First-principles data

r²SCAN+rVV10 run on Mg2SiO4 (space group Fd-3m), Pd substituting for Si, 1 in 8 finished: net spin magnetization integrated over the cell = 4 Bohr magnetons, maximum atom-resolved spin moment = 1.699 Bohr magnetons
PBEsol run on Mg3Cd3Zn2O8 (space group No. 38), neutral Cd-site vacancy (site 1 of 2), 32-site supercell (remark: doubtful) finished: net spin magnetization integrated over the cell = 0.341 Bohr magnetons, maximum atom-resolved spin moment = 0.035 Bohr magnetons
PBEsol run on HPbOI (space group Pnma), Sb substituting for Pb, 12.5% Sb finished: net spin magnetization integrated over the cell = 1 Bohr magnetons, maximum atom-resolved spin moment = 0.170 Bohr magnetons
MGGAC run on Li7AuN2 (space group No. 65), neutral Li-site vacancy (12-fold site), 40-site supercell finished: net spin magnetization integrated over the cell = 0.996 Bohr magnetons, maximum atom-resolved spin moment = 0.380 Bohr magnetons
r2SCAN run on Gd2Si2O7 (gadolinium pyrosilicate) (space group No. 12), In on the Si site, site fraction 1/6 finished: net spin magnetization integrated over the cell = 41 Bohr magnetons, maximum atom-resolved spin moment = 6.907 Bohr magnetons
r2SCAN run on GaAl5P3As3 (space group No. 6), neutral As-site vacancy (site 1 of 3), 24-site supercell (remark: doubtful) finished: net spin magnetization integrated over the cell = 0.923 Bohr magnetons
r²SCAN+rVV10 run on monoclinic Pb2CoTeO6 (space group No. 12), neutral Pb-site vacancy, 30-site supercell finished: net spin magnetization integrated over the cell = 11 Bohr magnetons, maximum atom-resolved spin moment = 2.876 Bohr magnetons
optB86b-vdW run on K2MgC2O6 (space group No. 166), Ag on the Mg site, site fraction 1/4 (remark: doubtful: the moment doesn't fit the electron count, so bands are partly filled on this k-mesh) finished: net spin magnetization integrated over the cell = 0.777 Bohr magnetons, maximum atom-resolved spin moment = 0.290 Bohr magnetons
r2SCAN run on Mg2Y3CrS8 (space group R-3m), neutral Mg vacancy, 28-atom cell finished: net spin magnetization integrated over the cell = 4.003 Bohr magnetons, maximum atom-resolved spin moment = 2.952 Bohr magnetons
PBEsol run on Mg2Cd4SeTe5 (space group Pmm2), neutral Cd vacancy (site 3 of 4), 24-atom cell (remark: doubtful: the moment doesn't fit the electron count, so bands are partly filled on this k-mesh) finished: net spin magnetization integrated over the cell = 0.716 Bohr magnetons, maximum atom-resolved spin moment = 0.119 Bohr magnetons
PBEsol run on Ba3Au2Zn2As4 (space group P-3m1), neutral As vacancy (3-fold site), 33-atom cell (remark: doubtful) finished: net spin magnetization integrated over the cell = 0.333 Bohr magnetons, maximum atom-resolved spin moment = 0.018 Bohr magnetons
r2SCAN run on Sc2S3 (scandium(III) sulfide) (space group No. 70), Sb on the S site (site 2 of 2), site fraction 1/24 finished: net spin magnetization integrated over the cell = 1 Bohr magnetons, maximum atom-resolved spin moment = 0.370 Bohr magnetons
r²SCAN+D3(BJ)-ATM run on sodalite-type tetracalcium trialuminate, As on the O site (3-fold site), site fraction 1/26 finished: net spin magnetization integrated over the cell = 1 Bohr magnetons, maximum atom-resolved spin moment = 0.409 Bohr magnetons
LDA run on Cu2ZnSnS4 (space group I-4), Co substituting for Zn, 1 in 4 (remark: doubtful) finished: net spin magnetization integrated over the cell = 0.000 Bohr magnetons, maximum atom-resolved spin moment = 0.000 Bohr magnetons
r2SCAN run on WAlO4 (space group C2/m), As substituting for O (site 3 of 3), 1 in 24 finished: net spin magnetization integrated over the cell = 1 Bohr magnetons, maximum atom-resolved spin moment = 0.216 Bohr magnetons
LDA run on wurtzite indium arsenide, Ti on the In site, site fraction 1/18 (remark: doubtful: the moment doesn't fit the electron count, so bands are partly filled on this k-mesh) finished: net spin magnetization integrated over the cell = 0.750 Bohr magnetons, maximum atom-resolved spin moment = 0.742 Bohr magnetons